Calculated properties

| formula | symmetry | case | functional | remark | result |
|---|---|---|---|---|---|
| Co3Ga2Ge2 | Immm | (100) surface, 7.8 Å film | optB88-vdW | - | work function 4.8 eV |
| NbMo3Se8 | P-6m2 | S substituting for Se (site 2 of 4), 1 in 24 | GFN1-xTB (tight binding) | doubtful: it relaxed to a cell whose proportions differ from the given one's by over 8% | density of states within about 0.4 eV of the Fermi level 0.283 states/eV per atom |
| Hf2TiC2 | C2/m | (001) surface, 11.7 Å film | DFT-PBEsol | - | work function 2.9 eV |
| Sc3NiGa3Ge2 | P31m | Pb_Ge defect, 1 out of 6 | DFT-r2SCAN | - | density of states within about 0.4 eV of the Fermi level 0.467 states/eV per atom |
| HfPdGa2 | Pnma | (100) surface, 13.0 Å slab | rev-vdW-DF2 | - | work function 4.5 eV |
| MgAg5Bi2Se8 | P1 | closely spaced dopants | DFT-r2SCAN | doubtful: the reference from which the result counts may be unsound | interaction energy of the pair (negative for attraction) -0.078 eV |
| NiAs-type SnCu | - | Mn_Sn defect, 1 out of 16 | DFT-r2SCAN | - | lattice constant a 4.118 Å; lattice constant c 5.008 Å; mean distance from the doped site to its 6 nearest neighbours 2.689 Å; change in volume per atom -1.119 % |
| MnFe3Co | Imm2 | (100) surface, 4.8 Å slab | DFT-HSE06 | doubtful: the cells may differ in a second way, such as a distortion that only some of them made, so their differences needn't come from the stated change | density of states within about 0.2 eV of the Fermi level 0.231 states/eV per atom; spin polarisation near the Fermi level -13.08 %; largest spin moment on one atom 4.040 μB |
| Cd4ZnSe2Te3 | R3m | (11-20) surface, 8.8 Å film | Stillinger-Weber (force field) | - | surface energy 0.7 J/m² |
| Tl2Fe3S4 | C2/m | neutral Tl vacancy, 36-atom cell | DFT-HSE06 | - | density of states within about 0.4 eV of the Fermi level 0.096 states/eV per atom; spin polarisation near the Fermi level -65.26 %; net spin moment of the cell 49 μB; largest spin moment on one atom 3.588 μB |
| Co2PdNi | P-6m2 | (11-20) surface, 6.4 Å film | DFT-HSE06 | doubtful: it includes the strain energy of another functional's geometry | surface energy 1.3 J/m² |
| 2H-WS2 | P63/mmc | sheet, 3 layers | r2SCAN+D3(BJ) | - | mean distance to the nearest neighbour 2.406 Å; height between the outermost atoms 15.56 Å; mean spacing of the layers 6.220 Å |
| FrKCl2 | R-3m | Rb substituting for K, 1 in 7 | DFT-r2SCAN | - | substitution energy 0.0 eV |
| ordered GaSe0.75S0.25 | Cm | 2D form, 2 layers thick | PBEsol+D3 | - | theoretical smallest direct gap 1.678 eV |
| B5P2AsSb2 | Imm2 | (010) surface, 3.4 Å film | DFT-HSE06 | - | theoretical band gap 1.6 eV |
| CsTeSe3 | P21/c | (001) surface, 19.6 Å slab | v2-sregTM | - | electron affinity 3.1 eV |